Simulation summary

Q: What does MACE-MPA-0+D3(BJ) (machine-learned potential) give for diarsenic triselenide (#164)?
A: The shear modulus (VRH average) is 22.96 GPa, the isotropic Young's modulus in the Voigt–Reuss–Hill (VRH) scheme is 59.68 GPa, the single-crystal elastic constant C11 is 90.04 GPa, the single-crystal elastic constant C12 is 35.24 GPa, the single-crystal elastic constant C13 is 33.78 GPa and the single-crystal elastic constant C33 is 66.41 GPa.
In the lab, As2Se3 (amorphous) shows a shear modulus of 7.1 GPa (ultrasonic sound velocity). In the lab, As2Se3 (amorphous, glass) shows a Young's modulus of 18.3 GPa.

Task: estimate the rVV10 result for carbon bisulfide (#64) (pressurized to 0.5 GPa).
Answer: shear modulus (VRH average) 4.00 GPa, isotropic Young's modulus in the Voigt–Reuss–Hill (VRH) scheme 10.81 GPa and VRH Poisson's ratio 0.352

Task: estimate the EAM (force field) result for NiAl5 (P-3m1).
Answer: shear modulus (VRH average) 30.26 GPa, isotropic Young's modulus in the Voigt–Reuss–Hill (VRH) scheme 80.18 GPa, single-crystal elastic constant C11 139.9 GPa, single-crystal elastic constant C12 66.89 GPa, single-crystal elastic constant C13 53.50 GPa and single-crystal elastic constant C33 86.04 GPa

Q: What does MACE-MPA-0 (machine-learned potential) give for Sn2HgNa6 (#12) (remark: doubtful: it relaxed to a cell whose proportions differ from the given one's by over 8%)?
A: The shear modulus (VRH average) is 7.21 GPa, the isotropic Young's modulus in the Voigt–Reuss–Hill (VRH) scheme is 19.30 GPa, the VRH Poisson's ratio is 0.338, the longitudinal sound velocity vl (polycrystalline) is 2.877 km/s, the vt (polycrystal) is 1.422 km/s and the Debye temperature from elastic constants is 153.3 K.

Task: estimate the MACE-MPA-0 (machine-learned potential) result for Al5B2P2As5 (#160).
Answer: shear modulus (VRH average) 34.86 GPa, isotropic Young's modulus in the Voigt–Reuss–Hill (VRH) scheme 91.94 GPa, single-crystal elastic constant C11 129.7 GPa, single-crystal elastic constant C12 63.01 GPa, single-crystal elastic constant C13 52.45 GPa and single-crystal elastic constant C33 168.1 GPa

Q: What does PBEsol give for SrPbTe2 (P4/mmm)?
A: The shear modulus (VRH average) is 21.61 GPa, the isotropic Young's modulus in the Voigt–Reuss–Hill (VRH) scheme is 54.97 GPa, the single-crystal elastic constant C11 is 69.77 GPa, the single-crystal elastic constant C12 is 40.59 GPa and the single-crystal elastic constant C13 is 9.37 GPa.

Q: What does SevenNet-l3i5 (machine-learned potential) give for ZrTaCoSi2 (I-4m2)?
A: The shear modulus (VRH average) is 44.36 GPa, the isotropic Young's modulus in the Voigt–Reuss–Hill (VRH) scheme is 122.0 GPa, the single-crystal elastic constant C11 is 192.3 GPa, the single-crystal elastic constant C12 is 163.4 GPa, the single-crystal elastic constant C13 is 124.2 GPa and the single-crystal elastic constant C33 is 252.1 GPa.

Q: What does PET-OMat-S (machine-learned potential) give for SnCoTiLi (#216)?
A: The shear modulus (VRH average) is 65.79 GPa, the isotropic Young's modulus in the Voigt–Reuss–Hill (VRH) scheme is 166.4 GPa, the single-crystal elastic constant C11 is 194.9 GPa, the single-crystal elastic constant C12 is 79.55 GPa, the single-crystal elastic constant C44 is 71.83 GPa and the VRH Poisson's ratio is 0.265.

Task: estimate the PET-OMAD-S+D3(BJ) (machine-learned potential) result for TiKRbCl6 (#82) (same cell size and shape as RbKZrCl6).
Answer: shear modulus (VRH average) 6.82 GPa, isotropic Young's modulus in the Voigt–Reuss–Hill (VRH) scheme 16.86 GPa, single-crystal elastic constant C11 26.47 GPa, single-crystal elastic constant C12 3.09 GPa, single-crystal elastic constant C13 6.70 GPa and single-crystal elastic constant C33 13.07 GPa

Q: What does SevenNet-l3i5 (machine-learned potential) give for PtMn5 (#47)?
A: The shear modulus (VRH average) is 91.52 GPa, the isotropic Young's modulus in the Voigt–Reuss–Hill (VRH) scheme is 244.7 GPa, the VRH Poisson's ratio is 0.337, the longitudinal sound velocity vl (polycrystalline) is 5.936 km/s, the vt (polycrystal) is 2.946 km/s and the Debye temperature from elastic constants is 426.1 K.

Task: estimate the SevenNet-l3i5 (machine-learned potential) result for ordered Hg0.5Mg0.5S0.75Te0.25 (#8).
Answer: shear modulus (VRH average) 14.85 GPa, isotropic Young's modulus in the Voigt–Reuss–Hill (VRH) scheme 39.99 GPa, VRH Poisson's ratio 0.347, longitudinal sound velocity vl (polycrystalline) 3.529 km/s, vt (polycrystal) 1.709 km/s and Debye temperature from elastic constants 189.4 K

Task: estimate the PET-OMAD-S (machine-learned potential) result for AlCu5Ru (#160).
Answer: shear modulus (VRH average) 57.05 GPa, isotropic Young's modulus in the Voigt–Reuss–Hill (VRH) scheme 153.2 GPa, single-crystal elastic constant C11 253.6 GPa, single-crystal elastic constant C12 137.8 GPa, single-crystal elastic constant C13 100.3 GPa and single-crystal elastic constant C33 274.1 GPa

Q: What does Stillinger-Weber (force field) give for HgZn5S6 (#1) (remark: doubtful: it relaxed to a cell whose proportions differ from the given one's by over 8%)?
A: The shear modulus (VRH average) is 32.60 GPa, the isotropic Young's modulus in the Voigt–Reuss–Hill (VRH) scheme is 90.97 GPa, the VRH Poisson's ratio is 0.395, the longitudinal sound velocity vl (polycrystalline) is 6.092 km/s, the vt (polycrystal) is 2.535 km/s and the Debye temperature from elastic constants is 316.5 K.

Task: estimate the MACE-MPA-0 (machine-learned potential) result for CuCaPH (#186).
Answer: shear modulus (VRH average) 32.28 GPa, isotropic Young's modulus in the Voigt–Reuss–Hill (VRH) scheme 83.53 GPa, single-crystal elastic constant C11 114.3 GPa, single-crystal elastic constant C12 61.17 GPa, single-crystal elastic constant C13 35.08 GPa and single-crystal elastic constant C33 118.1 GPa

Task: estimate the r2SCAN result for NiMn2TiO6 (R3).
Answer: shear modulus (VRH average) 86.41 GPa, isotropic Young's modulus in the Voigt–Reuss–Hill (VRH) scheme 225.7 GPa, single-crystal elastic constant C11 332.0 GPa, single-crystal elastic constant C12 143.9 GPa, single-crystal elastic constant C13 127.6 GPa and single-crystal elastic constant C33 287.2 GPa

Task: estimate the PBEsol result for K6AsBi (#187).
Answer: shear modulus (VRH average) 6.03 GPa, isotropic Young's modulus in the Voigt–Reuss–Hill (VRH) scheme 15.64 GPa, single-crystal elastic constant C11 22.68 GPa, single-crystal elastic constant C12 12.08 GPa, single-crystal elastic constant C13 4.07 GPa and single-crystal elastic constant C33 28.99 GPa